Calculated properties

Q: What does r2SCAN+rVV10 give for the SrO(100) (Fm-3m)/ScNiSb(110) (F-43m) interface?
A: The work of separation W_sep is 0.945 J m-2, the shortest interfacial contact distance is 2.02 angstrom and the interfacial dipole energy is -2.63 eV.

Q: What does r2SCAN+rVV10 give for the BaS3(001) (P-421m)/MgO(100) (Fm-3m) interface?
A: The work of separation W_sep is 0.320 J m-2, the shortest interfacial contact distance is 2.78 angstrom and the interfacial dipole energy is -0.161 eV.

Task: estimate the r2SCAN+rVV10 result for Fm-3m Pt(111) on Fm-3m ScS(100), fit 2.
Answer: work of separation W_sep 3.19 J m-2, shortest interfacial contact distance 2.46 angstrom and junction contact potential 3.08 eV

Task: estimate the r2SCAN+rVV10 with HSE06 band edges result for Fm-3m TiN(100) on I-42d MgSiAs2(001) (remark: this method failed a lab check: a barrier's change between two metals on one substrate).
Answer: n-SBH 1.31 eV and p-SBH 0.451 eV

Q: What does r2SCAN+rVV10 with HSE06 band edges give for the SiC(110) (F-43m)/MgTe2O5(001) (Pbcn) heterojunction?
A: The valence band discontinuity ΔEv (positive if higher in the film) is -0.582 eV and the conduction band discontinuity ΔEc (positive if higher in the film) is -1.63 eV.

Task: estimate the r2SCAN+rVV10 with HSE06 band edges result for the MgPdF6(01-12) (R-3)/CuInSe2(101) (I-42d) heterojunction.
Answer: valence band discontinuity ΔEv (positive if higher in the film) -3.16 eV and conduction band discontinuity ΔEc (positive if higher in the film) 0.338 eV

Task: estimate the r2SCAN+rVV10 with HSE06 band edges result for the Ag(110) (Fm-3m)/LaSb5O12(10-14) (R-3m) interface (remark: this method failed a lab check: a barrier's change between two metals on one substrate).
Answer: n-SBH 1.59 eV and p-SBH 3.12 eV

Task: estimate the r2SCAN+rVV10 with HSE06 band edges result for a BiOCl/ZrS3 heterobilayer.
Answer: conduction band discontinuity ΔEc (positive if higher in the top layer) -0.0679 eV

Q: What does r2SCAN+rVV10 give for the Rb2PtS2(013) (Immm)/Si(110) (Fd-3m) interface?
A: The work of separation W_sep is 1.01 J m-2, the shortest interfacial contact distance is 2.26 angstrom and the interfacial dipole energy is -2.65 eV.

Task: estimate the r2SCAN+rVV10 result for the TbAs(100) (Fm-3m)/NaYS2(10-14) (R-3m) interface.
Answer: shortest interfacial contact distance 2.81 angstrom and interfacial dipole energy 0.572 eV

Q: What does r2SCAN+rVV10 with HSE06 band edges give for the TaIr3(110) (Pm-3m)/LaAlO3(10-14) (R-3c) interface (remark: this method failed a lab check: a barrier's change between two metals on one substrate)?
A: The n-SBH is 1.58 eV and the p-SBH is 3.67 eV.

Task: estimate the r2SCAN+rVV10 result for the WN(0001) (P-6m2)/CuGaS2(110) (I-42d) interface (remark: this method failed a lab check: work of separation).
Answer: work of separation W_sep 2.85 J m-2

Q: What does r2SCAN+rVV10 give for the Al(110) (Fm-3m)/CrO2(110) (P42/mnm) interface, coincidence cell 4?
A: The work of separation W_sep is 2.79 J m-2, the shortest interfacial contact distance is 1.72 angstrom and the junction contact potential is -1.83 eV.

Task: estimate the r2SCAN+rVV10 with HSE06 band edges result for Fm-3m Al(111) on R-3 ZnPtF6(01-12) (remark: this method failed a lab check: a barrier's change between two metals on one substrate).
Answer: n-SBH 0.565 eV and p-SBH 3.70 eV

Q: What does r2SCAN+rVV10 give for the Li(111) (Im-3m)/Tb(0001) (P63/mmc) interface?
A: The work of separation W_sep is 1.35 J m-2, the shortest interfacial contact distance is 2.97 angstrom and the junction contact potential is -0.472 eV.

Q: What does r2SCAN+rVV10 with HSE06 band edges give for a CaI2/phosphorene heterobilayer?
A: The conduction band discontinuity ΔEc (positive if higher in the top layer) is 1.38 eV.

Q: What does r2SCAN+rVV10 give for Pm-3m TbHg(111) on P63/mmc Ru(0001)?
A: The work of separation W_sep is 3.14 J m-2, the shortest interfacial contact distance is 2.69 angstrom and the junction contact potential is -2.29 eV.

Task: estimate the r2SCAN with HSE06 band edges result for Ga2AsP(001) covered by TaN (remark: this method failed a lab check: a barrier's change between two contacts on one III–V crystal; this method failed a lab check: a barrier's change between two nitrides or other such compounds on Si or Ge).
Answer: n-SBH 1.52 eV and p-SBH 0.288 eV

Q: What does r2SCAN+rVV10 give for the CoSi2(110) (Fm-3m)/CoSi(110) (P213) interface?
A: The work of separation W_sep is 2.87 J m-2, the shortest interfacial contact distance is 2.23 angstrom and the junction contact potential is -0.0954 eV.

Task: estimate the r2SCAN+rVV10 with HSE06 band edges result for the AgAlO2(10-10) (P63/mmc)/CaCl2(010) (Pnnm) heterojunction.
Answer: valence band discontinuity ΔEv (positive if higher in the film) 0.589 eV and conduction band discontinuity ΔEc (positive if higher in the film) -3.58 eV

Q: What does r2SCAN+rVV10 give for the TiTc(110) (Pm-3m)/MgO(100) (Fm-3m) interface?
A: The shortest interfacial contact distance is 2.20 angstrom and the interfacial dipole energy is 2.12 eV.

Q: What does r2SCAN+rVV10 with HSE06 band edges give for the Cu2S(102) (P43212)/Ge(111) (Fd-3m) heterojunction, coincidence cell 2?
A: The valence band discontinuity ΔEv (positive if higher in the film) is -0.805 eV and the conduction band discontinuity ΔEc (positive if higher in the film) is -0.159 eV.

Q: What does r2SCAN+rVV10 give for the InGaP2(112) (P-4m2) [zincblende (110)]/NiFe2O4(100) (Imma) [spinel (110)] interface?
A: The work of separation W_sep is 1.52 J m-2, the shortest interfacial contact distance is 1.95 angstrom and the interfacial dipole energy is -0.111 eV.

Task: estimate the r2SCAN+rVV10 result for the BaTiO3(11-20) (R3m)/InGaAs2(100) (P-4m2) [zincblende (110)] interface, coincidence cell 3.
Answer: work of separation W_sep 0.560 J m-2, shortest interfacial contact distance 1.83 angstrom and interfacial dipole energy -1.28 eV